DFT results

compound, system, method, average length of the bonds formed by Li within a ferroelectric domain [angstrom], average length of the bonds formed by Nb within a ferroelectric domain [angstrom], "lav(Li), domain wall [angstrom]", "lav(Nb), domain wall [angstrom]", average Li bond length in the activated state for wall propagation [angstrom], average Nb bond length in the activated state for wall propagation [angstrom]
"LiNbO₃ (space group R3c), 180° domain boundary on (11-20)", "ferroelectric Y wall, ε11 = ε22 = -3% (3 ∥ polar axis)", r2SCAN+rVV10, 2.073, 1.995, 2.080, 1.983, 2.043, 1.982